DFT results

Formula	Case	Method	Remark	Si-Si distance at the transition state (a bond that the reaction breaks, shorter of two) [Å]	Si-Si distance at the transition state (a bond that the reaction breaks, longer of two) [Å]	Minimum possible magnitude of the TS imaginary frequency [cm^-1]
(111) surface of silicon with one H atop every top-layer Si atom	etch step (*Si)2SiCl2 → the surface without it + SiCl2(g) (SiCl2 leaving; once the site has reacted with 1 HCl), 1.15 nm^2 surface supercell	r2SCAN+rVV10	the saddle may be that of another motion	4.77	5.43	29